Calculated properties

GGA-PBEsol gives Ag₄InTe₈Y₃ (space group No. 12) a crystallographic density Dx of 5.324 g/cm3, a mean nearest-neighbour distance of 2.701 Å, a cell length a of 15.34 Å, a b-axis lattice constant of 8.818 Å, a length of lattice vector c of 9.949 Å and a conventional unit cell angle β of 121.8 degrees.